Computed values

[r²SCAN+rVV10 and r²SCAN] Cu2CrS4 (I-42m): Fröhlich coupling constant α for electrons = 0.154, electron polaron binding energy = 7.1 meV, electron polaron effective mass = 1.8 mₑ, Frohlich coupling strength for holes = 0.120, hole polaron binding energy = 5.5 meV, hole polaron effective mass = 0.92 mₑ
[r2SCAN] CaO2 (Pna21): maximum thickness-shear electromechanical coupling coefficient k² = 0.4 %, max. e31,f (clamped film) = 0.11 C/m2, largest energy harvesting figure of merit e31,f²/ε = 0.14 GPa
[r²SCAN and r²SCAN+rVV10] In2Te3 (Imm2): low-frequency dielectric constant = 12.8; vs measured: In2Te3 (F-43m): static permittivity 16 (298 K)
[r2SCAN] Pb3P4O13 (P-1): average vibrational frequency of the lead atoms = 70 1/cm, average vibrational frequency of the phosphorus atoms = 626 1/cm, average vibrational frequency of the oxygen atoms = 494 1/cm
[r²SCAN+rVV10] Rb2AgSb (Cmcm): average on-site harmonic force constant for rubidium = 24 N/m, average on-site harmonic force constant for silver = 59 N/m, average on-site harmonic force constant for antimony = 83 N/m
[r2SCAN] AsPO5 (P2_12_12_1): constant-volume specific heat (Cv, 298 K) = 0.577 kJ/(kg K)
[r2SCAN] LaInO3 (P63cm), at 600 K: lattice thermal conductivity = 5.6 W/m-K, phonon thermal conductivity of the isotopically pure crystal = 5.6 W/m-K, κph with boundary scattering for 100 nm grains = 3.3 W/m-K, lattice thermal diffusivity = 2.2 mm²/s, heat capacity at constant volume (Cv) = 2.51 MJ/(m³ K), anharmonic phonon linewidth as a percentage of phonon frequency (weighted by heat capacity) = 5.6
[r²SCAN+U] SrMoO3 (P-1): formation energy per atom = -2.64 eV atom⁻¹; vs measured: SrMoO3 (Pm-3m): formation enthalpy -306 kcal/mol (298 K)